DFT results

compound, symmetry, case, functional, remark, result
CoPtNi2Al4, "I4mm, No. 107", -, HISS, -, volume 12 Å3/atom
SrNiPt3S5O3, "Cm, No. 8", -, BLYP, -, magnetization M 0.2 μB per atom
S (sulphur), "Pnnm, No. 58", "+2.4% biaxial strain in the (010) plane, other dimensions held", GW (G0W0 from r²SCAN), -, "calculated direct gap Eg,dir 3.971 eV"
Zr3Ge, "Pm-3n, No. 223", -, PET-OMat-S (machine-learned potential), -, volume 21 Å3/atom
C22H12Te4, "P-1, No. 2", -, HSE06+D3(BJ), -, calculated E_gap 1.5 eV
GaAl4N5, "Imm2, No. 44", on the lattice of InAl4N5, PET-OMAD-S (machine-learned potential), -, Hill shear modulus 107.8 GPa; Hill-averaged Young's modulus 260.4 GPa; Poisson's ratio (Voigt–Reuss–Hill average) 0.207; longitudinal sound velocity vl (polycrystalline) 8.981 km s⁻¹; S-wave velocity of the polycrystalline material 5.456 km s⁻¹; elastic-constant Debye temperature TD 798.5 K
Zr3PtNiAgAl3, "P-6, No. 174", -, HISS, -, calculated E_gap 0.0 eV
CdZn7S5Se3, "P3m1, No. 156", -, SevenNet-0 (machine-learned potential), -, lowest Γ-point phonon frequency excluding acoustic modes (imaginary reported as negative) 25.78 1/cm
UPdSb2, "P4/nmm, No. 129", -, r²SCAN, -, volume 23 Å3/atom
AsTe, "Fm-3m, No. 225", -1% uniaxial strain along [001], r²SCAN+D3(BJ), -, density of states N(E) averaged over approximately EF ± 0.2 eV 0.464 states/eV per atom; avg. Fermi velocity vF 16.09 10⁵ m/s; E(ε) − E(0) 1.156 meV/atom; uniaxial stress (tension positive) -1.513 GPa
CrPd2Au6, "C2/m, No. 12", -, vdW-DF-C09, doubtful: it includes the strain energy of another functional's geometry, heat of formation 0.0 eV atom⁻¹
LaLuN2, "P4/mmm, No. 123", -, r²SCAN, -, c33 282.9 GPa; c44 104.8 GPa; Poisson's ratio (Voigt–Reuss–Hill average) 0.232; longitudinal sound velocity vl (polycrystalline) 5.659 km s⁻¹; S-wave velocity of the polycrystalline material 3.344 km s⁻¹; elastic-constant Debye temperature TD 436.1 K
Sc2Fe7, "C2/m, No. 12", -, GGA-PBEsol, -, volume 13 Å3/atom
TaTiPtAl3, "P-3m1, No. 164", P-3m1 order with 62% unlike pairs, r²SCAN, -, density of states N(E) averaged over approximately EF ± 0.4 eV 0.624 states/eV per atom; relative energy vs. P63mc ordering -7.473 meV/atom
OsPd8, "I4/mmm, No. 139", -, HSE, doubtful, volume 15 Å3/atom
Ti2ZnBr4, "C2/m, No. 12", on the lattice of Ti2HgBr4, r²SCAN+rVV10, -, "calculated direct gap Eg,dir 0.352 eV"
Pt3BiSb2, Cmcm, -, SOGGA11, -, volume 21 Å3/atom
V5Ge3, "P6_3/mcm, No. 193", -3% biaxial strain in the (0001) plane, r²SCAN, -, magnetization M 0.2 μB per atom
Nb6MnMg, "Pm-3, No. 200", -0.8% uniaxial strain along [111], r²SCAN+SOC, doubtful, density of states N(E) averaged over approximately EF ± 0.2 eV 0.711 states/eV per atom
TaW2S6, "Cm, No. 8", -0.8% uniaxial strain along [010], GAM, -, calculated E_gap 0.0 eV
GeCl3F3Si, "C2/m, No. 12", at 1 GPa, LC-ωPBE, -, calculated E_gap 11.9 eV
Ni2GeO4 (nickel orthogermanate), "Fd-3m, No. 227", at 2.5 GPa, DD-r²SCANH, -, magnetization M 0.6 μB per atom
LuAlH6, "R-3m, No. 166", at 8 GPa, rev-vdW-DF2, doubtful, harmonic mean of the directional hole effective masses 0.403 m_0
TlAsP2Se6, P21, -, MACE-MPA-0 (machine-learned potential), -, heat of formation -0.2 eV atom⁻¹